{"compound": "gaseous Fe(C2H4)(CO)4", "system": "name: tetracarbonyl(ethylene)iron", "method": "binary-encounter-Bethe (BEB) theory on Hartree-Fock orbitals with an ωB97M-V threshold", "remark": "not checked against measurements; its ionization threshold is unsure; Hartree-Fock's electronic state may differ from DFT's", "peak electron-impact total ionization cross section (TICS) [Å²]": 17.5, "energy of the electron-impact ionisation cross-section maximum [eV]": 98}
{"compound": "gaseous IrO2Cl2", "system": "name: dichlorodioxoiridium", "method": "binary-encounter-Bethe (BEB) theory on Hartree-Fock orbitals with an ωB97M-V threshold", "remark": "not checked against measurements; its ionization threshold is unsure; Hartree-Fock's electronic state may differ from DFT's", "peak electron-impact total ionization cross section (TICS) [Å²]": 12.2, "energy of the electron-impact ionisation cross-section maximum [eV]": 85}
{"compound": "gaseous Zr(NMe2)4", "system": "name: tetrakis(dimethylamido)zirconium (TDMAZ)", "method": "binary-encounter-Bethe (BEB) theory on Hartree-Fock orbitals with an ωB97M-V threshold", "remark": "not checked against measurements; Hartree-Fock's electronic state may differ from DFT's", "peak electron-impact total ionization cross section (TICS) [Å²]": 35.9, "energy of the electron-impact ionisation cross-section maximum [eV]": 76}
{"compound": "gaseous BiI", "system": "name: bismuth monoiodide", "method": "binary-encounter-Bethe (BEB) theory on Hartree-Fock orbitals with an ωB97M-V threshold", "remark": "not checked against measurements", "peak electron-impact total ionization cross section (TICS) [Å²]": 11.1, "energy of the electron-impact ionisation cross-section maximum [eV]": 48}
{"compound": "gaseous SiMe2(SH)", "system": "name: dimethyl(sulfanyl)silicon", "method": "binary-encounter-Bethe (BEB) theory on Hartree-Fock orbitals with an ωB97M-V threshold", "remark": "not checked against measurements", "peak electron-impact total ionization cross section (TICS) [Å²]": 13.3, "energy of the electron-impact ionisation cross-section maximum [eV]": 65}
{"compound": "gaseous BMe3", "system": "name: trimethylborane", "method": "binary-encounter-Bethe (BEB) theory on Hartree-Fock orbitals with an ωB97M-V threshold", "remark": "not checked against measurements", "peak electron-impact total ionization cross section (TICS) [Å²]": 11.1, "energy of the electron-impact ionisation cross-section maximum [eV]": 72}
{"compound": "gaseous SiHClBrI", "system": "name: bromochloroiodosilane", "method": "binary-encounter-Bethe (BEB) theory on Hartree-Fock orbitals with an ωB97M-V threshold", "remark": "not checked against measurements", "peak electron-impact total ionization cross section (TICS) [Å²]": 14.8, "energy of the electron-impact ionisation cross-section maximum [eV]": 62}
{"compound": "gaseous RhCp(NCMe)", "system": "name: (acetonitrile)(cyclopentadienyl)rhodium", "method": "binary-encounter-Bethe (BEB) theory on Hartree-Fock orbitals with an ωB97M-V threshold", "remark": "not checked against measurements; Hartree-Fock's electronic state may differ from DFT's", "peak electron-impact total ionization cross section (TICS) [Å²]": 24.4, "energy of the electron-impact ionisation cross-section maximum [eV]": 74}